With HISS+SOC, we obtain for a (010) slab of Zn₃SeTe₂ (space group No. 9) (18.8 Å slab) an ionisation energy of 5.8 eV. Calculations on a neutral vacancy on the F sublattice in RbCl₂F (space group No. 123) (32-site supercell, all Δμ = 0 relative to the elemental phases) with LDA (remark: doubtful: it includes the strain energy of another functional's geometry) yield a ΔEf of 3.1 eV. With SevenNet-0 (machine-learned potential), we obtain for a (100) slab of CeCo₂Ge₂ (space group No. 139) (4.0 Å slab) a surface energy σ of 1.0 J/m2. With r2SCAN, we obtain for a Lu substitutional on Zr in ScZrF₆ (space group No. 225) (1 of 4 replaced) a ΔE_sub of -2.9 eV. Calculations on a neutral Mg vacancy in MgAu5Ag2 (space group C2/m) (32-atom cell, from the pure elements) with r2SCAN (remark: doubtful) yield a ΔEf of 1.9 eV. With r2SCAN+D3(BJ)-ATM, we obtain for a (100) slab of TiVAl₂ (space group No. 139) (5.8 Å slab) (remark: doubtful: the cells may be in different spin or electronic states, so their differences needn't come from the stated change) a WF of 4.2 eV. Calculations on Y₂Cu₂O₂SeS (space group No. 74) with MACE-MPA-0+D3(BJ) (machine-learned potential) yield a Voigt–Reuss–Hill shear modulus of 33.80 GPa, a VRH Young's modulus of 88.71 GPa, a highest zone-center phonon frequency of the computed cell of 566.2 cm^-1, an enthalpy of mixing ΔH_mix from the P4/nmm end members YCuOSe and YCuOS of 5.109 meV per atom, a νH of 0.312 and a longitudinal wave velocity of the polycrystalline aggregate of 4.533 km/s. Calculations on a (010) slab of LaYO₄ (space group No. 8) (4.0 Å slab) with r2SCAN+D3(BJ) yield an ionisation energy of 4.7 eV. With HSE12, we obtain for a (112̄0) slab of RuRh₂Pd (space group No. 166) (8.0 Å slab) (remark: doubtful: it includes the strain energy of another functional's geometry) a surface energy σ of 2.4 J/m2. With HSE06, we obtain for a (001) slab of Fe₂Ni₅ (space group No. 15) (12.7 Å slab) (remark: doubtful: it includes the strain energy of another functional's geometry) a surface energy σ of 2.1 J/m2. Calculations on neutral N on the Ga site (site 1 of 3) in Ga₃SiCN₃ (space group No. 6) (supercell size: 32 atoms) with HSE06 yield a calculated largest energy gap near the Fermi level of 1.695 eV, a calculated HOMO-LUMO gap of 1.695 eV, a net spin magnetisation per cell of 2 μB and a maximum local spin moment of 0.708 μB. With PET-OMat-S (machine-learned potential), we obtain for the (0001) surface of Pt7Pd2 (space group P-31m) (13.5 Å film) a surface energy σ of 1.4 J/m2. With r2SCAN, we obtain for Zr substituting for W in WRh3 (space group P63/mmc) (1 in 6) (remark: doubtful: the average over energy may be far from the value at the Fermi level itself, and can even change the other way) an electronic density of states near the Fermi level (within about 0.4 eV) of 0.654 states/eV per atom. With PBEsol, we obtain for the (010) surface of Ag6ZnGa5 (space group C2/m) (4.4 Å film) a surface energy σ of 1.0 J/m2. Calculations on a (112̄0) slab of Ti₂CoAl (space group No. 160) (8.5 Å slab) with LDA (remark: doubtful: it includes the strain energy of another functional's geometry) yield a surface energy σ of 1.9 J/m2. With HSE06, we obtain for a neutral Bi interstitial in Sc6PtBi2 (space group P31m) (27-atom cell) an electronic density of states near the Fermi level (within about 0.4 eV) of 0.622 states/eV per atom. Calculations on a (112̄0) slab of La₂Ag₂SiSn (space group No. 156) (9.3 Å slab) with r2SCAN (remark: doubtful: it includes the strain energy of another functional's geometry) yield a surface energy σ of 1.1 J/m2. With TM, we obtain for a (101̄1) slab of Pd₂Ni₂Zn₃ (space group No. 166) (10.5 Å slab) an electronic density of states near the Fermi level (within about 0.2 eV) of 0.505 states/eV per atom. Calculations on an Ag substitutional on Au (12-fold site) in MgAu₅Bi (space group No. 123) (1 of 20 replaced) with PBEsol yield a ΔE_sub of 0.2 eV. With PBEsol, we obtain for Nb substituting for Rh in RhSn2 (space group I4/mcm) (1 in 8) a ΔE_sub of 1.2 eV. Calculations on CsNaCuP (space group No. 11) with PBEsol yield an average distance from Cs to its 14 nearest neighbors of 3.778 Å. Calculations on MnCo₄Al₅ (space group No. 123) with optPBE-vdW yield a net magnetization of 0.2 Bohr magnetons per atom. With SCAN+rVV10, we obtain for a Bi substitutional on Sn (site 2 of 3) in CaNb₆Sn₆ (space group No. 191) (1 of 18 replaced) (remark: doubtful: it includes the strain energy of another functional's geometry) a ΔE_sub of 0.3 eV. Calculations on the (110) surface of LiGaO2 (space group I-42d) (4.7 Å film) with r2SCAN+D3(BJ)-ATM yield an E_vac − E_CBM of 3.0 eV.